Simulation summary

At the PBEsol level, a single Au atom adsorbed on Cu(100) (remark: the same calculation in r2SCAN+rVV10 missed its lab check on barriers) shows a hopping diffusion barrier in the easiest direction of 0.615 eV and a barrier for exchange with a surface atom of 0.959 eV.
At the r²SCAN+rVV10 level, a single Ru adatom on the Ta(110) surface alloy with 25 at.% Ag in the outermost layer (remark: not checked against measurements; the added element's arrangement is assumed) shows a hopping diffusion barrier in the easiest direction of 1.517 eV and a barrier for exchange with a surface atom of 1.569 eV.